Calculated properties

- reaction H2* → 2 H* on Al-terminated RuAl(100) precovered with 20.5 H per nm², 1.07 nm² surface supercell: harmonic transition-state theory on optB88-vdW//rev-vdW-DF2 (remark: the same calculation in rev-vdW-DF2 missed its lab check on clean surfaces' barriers) log10 of the forward rate constant in s⁻¹ (200 °C) 0.0, log10 of the forward rate constant in s⁻¹ (300 °C) 2.1, log10 of the forward rate constant in s⁻¹ (400 °C) 3.6, log10 of the backward rate constant in s⁻¹ (300 °C, per site at unit coverages) 3.5, log10 of the reaction probability per collision from the gas (300 °C, if the layer doesn't block it) -9.5
- aqueous cleavage of the Zn-O bond of Zn(OH)(H2O)2-OZn(OH)(H2O)2 (a cluster model of an oxide of In, Ga, Zn or Sn, such as IGZO or ITO) by acetic acid, 3 additional explicit waters, etchant concentration 1 mol L⁻¹, via initial coordination of the entering ligand to the metal, not the lowest route located: r2SCAN-D4/SMD//B3LYP-D4 (remark: this method missed its lab check; the metal has fewer neighbors than in many solids, so may react far more easily than its film; the metal may hold too few waters; ωB97M-V's barriers on metals are below measured ones; forms with a further bridge, which can be much lower, were left out) Gibbs energy barrier at 25 °C (largest rise from the reactants or any minimum reached first) 34.3 kJ/mol
- baddeleyite (ZrO2), Sc_Zr–Sc_Zr center, ground-state structure at each charge state q: DFT-HSE06 (remark: not checked against measurements) change in formation energy at a hydrostatic volume change of -1.5% (charge 0) -13 meV, change in formation energy at a hydrostatic volume change of +1.5% (charge 0) 27 meV, change in formation energy at -2% biaxial strain in the (001) plane (charge 0) -6 meV, change in formation energy at +2% biaxial strain in the (001) plane (charge 0) -31 meV, change in formation energy at -1% strain under uniaxial stress along [100] (charge 0) 19 meV, change in formation energy at +1% strain under uniaxial stress along [100] (charge 0) -16 meV
- clean monoclinic HfO2(-111) surface, recoil ejection of Hf from the surface, 50° off-normal (outward) kick at a random open azimuth on the Hf atom 0.91 Å under the highest atom, 6-fold Hf-O bonded to the surface, 1.31 nm² surface cell at 0 K: RPBE on r2SCAN geometries (remark: not checked against measurements) frozen-atom removal energy (to take neutral Hf far away with every atom frozen) 22.29 eV
- SiH2I2(a) → SiH2I(a) + I(a) on Si-terminated CoSi2(111) predosed to a coverage of 9.0 Cl atoms/nm², 1.12 nm² surface supercell: r2SCAN+rVV10//rev-vdW-DF2 (remark: the same calculation in rev-vdW-DF2 missed its lab check on clean surfaces' barriers; the surface itself rearranges; may include a further rebuilding of the surface; only an estimate, as no saddle converged) activation barrier from the adsorbed reactant 2.96 eV, energy of the transition state relative to the gas-phase reactant 2.56 eV, energy of the transition state less that on the clean surface, both relative to the gas 2.85 eV
- solid Ti(C13H21)(C7H7) (C13H21 has SMILES CC(C)(C)c1cc[c-](C(C)(C)C)c1, C7H7 has SMILES C1=CC=C[CH-]C=C1), molecular solid, P21/c, 4 f.u. per primitive cell, assumed isostructural with the zirconium analogue: PBE0-D4//rev-vdW-DF2 (remark: the same calculation in rev-vdW-DF2 missed its lab check on differences between like compounds) static sublimation energy (no vibrations) 99.7 kJ/mol, sublimation enthalpy at 298 K (estimated as the static energy minus 2RT) 94.7 kJ/mol, D4 dispersion part of the static sublimation energy 115.5 kJ/mol
- indium zinc oxide (amorphous, 5 In per 1 Zn), O atom (neighbours In at 2.17 Å (which has 6 O), In at 2.17 Å (6 O), In at 2.24 Å (6 O), In at 2.30 Å (5 O); 2.86 Å from the defect) at an O vacancy with one H 2.1 Å away (charge -1; as H on metal; the missing O was bonded to 3 In; the metals nearest to the vacant site are In at 1.7 Å, In at 1.8 Å, In at 2.2 Å, In at 3.6 Å and In at 3.9 Å): HSE06 ΔSCF on r2SCAN geometries (remark: not checked against measurements; a learned potential made the glass; the structure isn't a minimum in HSE06; metals trap two of the electrons, and in HSE06 such forms are almost never as stable as charge +1; without the cell's charged background, about 0.2 eV higher per unit of positive charge) core-level O 1s binding-energy shift (relative to its element's mean in the defect-free film) -0.18 eV
- Ta3N5 (Cmcm), interstitial Fe, in the growth that favours it most, with chemical potentials relative to the elements of 0 eV for Fe: r2SCAN with HSE06 band edges (remark: a lower state may be missing; not checked against measurements) formation energy with Fermi level in mid gap 0.07 eV
- amorphous Ga-Zn oxide (Ga:Zn = 2:1), O atom (bonded to 1 Ga and 2 Zn; 3.23 Å from the defect) at an O vacancy holding one H (charge +1; as H on metal; the missing O was bonded to 3 Ga; nearest metals Ga at 1.8 Å, Ga at 1.9 Å, Ga at 2.9 Å, Ga at 3.5 Å and Zn at 3.5 Å): DFT-r2SCAN (remark: not checked against measurements; a learned potential made the glass; without the cell's charged background, about 0.2 eV higher per unit of positive charge; with the core hole its sign may differ) initial-state O 1s binding-energy shift (relative to its element's mean in the defect-free film) -0.19 eV, initial-state O 1s binding-energy shift (relative to the same atom without the defect) 0.26 eV
- first intermediate in the aqueous cleavage of the Si-Si bond of SiF3-Si(SiH3)(GeH3)2 (a cluster model of SiGe) by F⁻, 3 further explicit waters, etchant at 1 mol/L, associative path; at this point: adduct: ωB97M-V/SMD//B3LYP-D4 Si-Si Wiberg bond order (bond to the leaving group) 0.86, intrinsic atomic orbital charge on the central Si 1.73 e, intrinsic atomic orbital charge on the leaving Si -0.20 e
- Si2CN4 (Aea2), Cd_C, using elemental reference phases for the atomic chemical potentials: r2SCAN with HSE06 band edges (remark: not converged with the cell's size; not checked against measurements) formation energy with Fermi level in mid gap 3.70 eV, most stable charge with Fermi level in mid gap 0.00 e
- otherwise H-covered Ge(110), reaction CH3* + H* → CH4(g) (recombinative desorption) at two top atoms that face each other across a trough (Ge-CH3 and Ge-H), 1.36 nm² cell: rev-vdW-DF2//r2SCAN+rVV10 (remark: not checked against measurements; a state with two lone dangling bonds may have a lower, spin-polarized form) reaction energy (to the separated products) 1.04 eV, reaction energy (to the adsorbed products, before desorption) 0.95 eV, desorption energy of the gaseous product 0.10 eV
- single Fe atom adsorbed at an A-type, square-microfaceted step of Au(111): transition-state theory on PBEsol with r2SCAN+rVV10's prefactor (remark: the same calculation in r2SCAN+rVV10 missed its lab check on barriers; the adatom is metastable, as it's lower once it enters or rearranges the surface; the prefactor is assumed, and may be tenfold off; only a scale, as the barrier is under 3 kT) rate per path of descending the step by exchange (25 °C) 4.4e+11 s⁻¹, rate per path of descending the step by exchange (100 °C) 5.9e+11 s⁻¹, rate per path of descending the step by exchange (250 °C) 8.5e+11 s⁻¹, rate per path of descending the step by exchange (400 °C) 1e+12 s⁻¹
- zinc-blende InP, P_In–Sn_In center, charge +1, Cs symmetry, local vibrational mode: the 6th highest of 11, mostly of atoms other than the defect's P, in a phonon gap: DFT-r2SCAN share of the mode's kinetic energy (on a P 2.26 Å from the defect's P, the highest in share of 3 such) 0.53, share of the mode's kinetic energy (on a P 2.26 Å from the defect's P, the 2nd highest in share of 3 such) 0.19, share of the mode's kinetic energy (on a P 2.26 Å from the defect's P, the 3rd highest in share of 3 such) 0.06, share of the mode's kinetic energy (on the defect's P) 0.03
- amorphous InGaZnO4 surface carrying 6.9 × 10¹⁴ OH/cm², band of the bend of OH bonded to Ga (mixed with the bend of OH bonded to two Zn; the higher in wavenumber of 2 such; one mode per cell) at the reacting site after the step O-H* + AlMe3 → O-AlMe2* + CH4, 1.2 nm² supercell: DFT-PBEsol (remark: not checked against measurements; one small patch, and a learned potential made the glass; the product may have lower forms; rough, from few k-points) infrared intensity (per cell, summed over both in-plane directions) 300 km/mol
- amorphous multicomponent oxide with In, Ga and Zn cations in a mole ratio of 2:1:2, O atom (bonded to 2 In and 2 Zn at 1.97 to 2.18 Å), melt-quench model no. 7, without defects: HSE06 on r2SCAN geometries (remark: such values missed their lab check; a learned potential made the glass) quadrupole coupling C_Q of ¹⁷O -1.94 MHz
- NiSi (Pnma), isolated 1.11 nm thick (001) slab, 16-atomic-layer slab, Si-terminated on both sides, unrelaxed spacing of 0.59 Å to the subsurface Ni layer, ordered O adlayer of 5.9 atoms/nm² on the top surface: RPBE on rescaled r2SCAN geometries (remark: this method missed its lab check on elements' work functions) work function (mean of the top and bottom faces) 4.86 eV
- aqueous reaction of water with the SiO2 model cluster SiF3-OSiH3 that breaks the Si–O bond, no further explicit waters, etchant at 1 mol/L, associative path: r2SCAN-D4/SMD//B3LYP-D4 (remark: this method missed its lab check; the change with temperature is unreliable) log10 of the Eyring rate per bond in s⁻¹ (80 °C, in pure water) -3.1, log10 of the Eyring rate per bond in s⁻¹ (160 °C, in pure water) -1.0
- Ru(10-10) with 1.1 Cl per nm² on its terrace, etch step *RuO2Cl + *Cl → RuO2Cl2(g) (the Ru is an adatom, and takes Cl from the terrace), 0.92 nm² cell: RPBE//r2SCAN+rVV10 (remark: not checked against measurements; its electronic state is in doubt; r2SCAN+rVV10's magnetism here may be an artefact) activation barrier 0.53 eV, reverse barrier (from the adsorbed products) 0.01 eV, overall barrier (largest rise from any state to a later one, desorption included) 5.73 eV
- aqueous oxidation of the Ge-H bond of GeH2(GeH3)-H (a cluster model of germanium) by H2O2 with F⁻, 3 extra waters included explicitly, relative to the preassociated etchant at 1 M, single-step oxidation path: PBE0-D3(BJ)/SMD//B3LYP-D4 (remark: this method missed its lab check; B3LYP-D4 and ωB97M-V disagree, so the saddle may be misplaced; ωB97M-V's barriers for Ge and SiGe are far above those from measured etch rates) Gibbs energy barrier at 25 °C (largest rise from the reactants or any minimum reached first) 134.7 kJ/mol, log10 of the Eyring rate per bond in s⁻¹ (25 °C, 1 mol/L of preassociated etchant) -10.8
- near-interfacial (V_O + N) defect in the a-Al2O3/bixbyite In2O3(001) heterostructure, 2.4 Å past interface 1 into the bixbyite In2O3: DFT-r2SCAN (remark: one site in one model; a metastable level in HSE06; the defect moves or rebonds away from this site; includes a wider rearrangement of the stack; the same calculation in HSE06 missed its lab check) transition level above valence band of bixbyite In2O3 (+3/+2) 0.99 eV
- GaSb (F-43m) with Bi on 3.12% of the Sb sites (5.5×10²⁰ cm⁻³), periodic array of neutral dopants, at the undoped r2SCAN+rVV10 lattice, no spin-orbit coupling: DFT-r2SCAN (remark: not checked against measurements) band velocity relative to the undoped band's (corrected for the array's band folding, conduction band, at the level that one electron per dopant would reach) 1.01, spectral weight kept by the unfolded band (conduction band, at the level that one electron per dopant would reach) 99 %, share of the band on Bi (conduction band, at the level that one electron per dopant would reach) 1.6 %, share of the band on the replaced atom before doping (conduction band, at the level that one electron per dopant would reach) 1.6 %
- loss of one O atom from adsorbed MoO2 to the Mo(110) surface, leaving MoO* and O*, at a carbon precoverage of 7.1 atoms per nm², 1.12 nm² surface supercell: r2SCAN+rVV10//rev-vdW-DF2 (remark: the same calculation in rev-vdW-DF2 missed its lab check on clean surfaces' barriers; the surface itself rearranges; the layer rearranges into a higher form than its reference, and a lower one may exist; the layer rearranges into a lower form than its reference; the layer has a lower arrangement that the search missed; the search may have missed a lower arrangement of the layer; may include a further rebuilding of the surface) reverse activation barrier from the separately adsorbed products 2.26 eV
- bare TiO2 anatase (101) surface, C atom (bonded to 2 C and N) of intact adsorbed aniline, adsorbate coverage of 0.86 per nm²: r2SCAN ΔSCF on r2SCAN+rVV10 geometries core-level C 1s binding energy (from the vacuum level of the adsorbate-free surface, calibrated to one measured line) 291.29 eV
- TiN (Fm-3m), close-packed A-type step (square microfacet) on the Ti-terminated (111) surface, stepped (112) surface, 6.9 Å terraces separated by unreconstructed monolayer-high steps, edge termination favored by PBEsol at the middle of the chemical potential range, least coordinated site N with 3 neighbors, 1.3 N atoms per period above the bulk-plus-terrace count: RPBE on rescaled PBEsol geometries (remark: the same calculation in r2SCAN+rVV10 missed its lab check; a single point with large forces left, so relaxing it would change the energy; the unreconstructed terrace may be unstable against steps) step formation energy per period (chemical potentials midway between the pure elements' limits) -752 meV, step formation energy per length (chemical potentials midway between the pure elements' limits) -248.4 meV/Å, step formation energy per period (Ti-rich, at pure Ti's chemical potential) 1294 meV, step formation energy per period (N-rich, at pure N's chemical potential) -2798 meV
- antipolar orthorhombic Pbca HfO2 with a lanthanum cation fraction of 6.25% and a compensating oxygen-vacancy concentration of 1.56% of O sites, coherent with the (001) plane of the polar phase at +1% biaxial strain, in its own most stable orientation, one SQS supercell (Hf30La2O63): DFT-r2SCAN (remark: not checked against measurements) computed band gap (counting any defect levels) 4.24 eV
- Si (Fd-3m), Re_Si at the 90° Shockley partial, Burgers vector 1/6⟨112⟩, line along ⟨110⟩, glide plane (111), core structure: glide set, with the single-period reconstruction, one defect per 15.4 Å of line: HSE06 on r2SCAN geometries (remark: the same calculation in r2SCAN missed its lab check) binding energy to the dislocation (positive if they attract, charge -1) 1.33 eV, binding energy to the dislocation (positive if they attract, charge 0) 1.32 eV
- gallium zinc oxide (amorphous, 1 Ga per 5 Zn), O atom (bonded to 1 Ga and 3 Zn; 2.64 Å from the defect) at an O vacancy with one H 2.3 Å away (charge -1; as H on metal; the missing O was bonded to 2 Ga and 1 Zn; the metals nearest to the vacant site are Ga at 1.6 Å, Ga at 1.8 Å, Zn at 2.5 Å, Zn at 2.9 Å and Zn at 3.3 Å): DFT-r2SCAN (remark: such values missed their lab check; a learned potential made the glass; metals trap two of the electrons, and in HSE06 such forms are almost never as stable as charge +1) quadrupole coupling C_Q of ¹⁷O -0.78 MHz, field-gradient asymmetry η 0.61
- outward F diffusion at ZrSi2(021) (Si-terminated), axes c < a < b, 1.6 F atoms/nm², from its most stable site 2.58 to 5.16 Å deep to that up to 2.58 Å deep: RPBE + harmonic transition-state theory on rescaled rev-vdW-DF2 geometries and vibrations (remark: not checked against measurements; the saddle leads to a state with a displaced host atom) log10 of the rate constant in s⁻¹ (200 °C) 9.7, log10 of the rate constant in s⁻¹ (300 °C) 10.3, log10 of the rate constant in s⁻¹ (400 °C) 10.7
- Nb4N3 (I4/mmm), Cl_i, P_HCl = P_H2 = 1 bar, solid solution only, compounds not considered: r2SCAN+rVV10 on rescaled r2SCAN geometries (remark: not checked against measurements) log10 of the solubility in Cl atoms per host atom (100 °C) -50.8, log10 of the solubility in Cl atoms per host atom (400 °C) -30.8, log10 of the solubility in Cl atoms per host atom (800 °C) -21.5
- dissociation of adsorbed Al(hfac)(CH3)2 into adsorbed Al(CH3)2 and adsorbed hfac on Cu(111), hfac: hexafluoroacetylacetonate: harmonic transition-state theory on rev-vdW-DF2 (remark: this method missed its lab check on barriers; only an estimate, as no saddle converged) log10 of the forward rate constant in s⁻¹ (200 °C) -3.4, log10 of the forward rate constant in s⁻¹ (300 °C) -0.6, log10 of the forward rate constant in s⁻¹ (400 °C) 1.3, log10 of the backward rate constant in s⁻¹ (300 °C, per site at unit coverages) 8.5, log10 of the reaction probability per collision from the gas (300 °C) -13.4
- Ti3SiC2 (P63/mmc), H migration by the interstitial mechanism, no tunneling, in the fastest direction, within the (001) plane, under 1 bar of H2, as if the solution stayed dilute and no compound formed: r2SCAN + harmonic transition-state theory (remark: not checked against measurements) log10 of the permeability in atoms/(m s) (100 °C) 8.8, log10 of the permeability in atoms/(m s) (400 °C) 13.4, log10 of the permeability in atoms/(m s) (800 °C) 15.6